compound, symmetry, system, method, result
ZrPtSe2Te2, -, "sheet, +1.5% biaxial strain in its plane", DFT (PBEsol), "hole mass (harmonic mean over directions) 0.638 m_e; energy relative to the unstrained cell 4.195 meV/atom; mean in-plane stress, positive in tension 1.109 N/m"
monoclinic magnesium zinc selenide MgZnSe2, "Cm, #8", -, DFT (PBEsol), hole mass (harmonic mean over directions) 0.364 m_e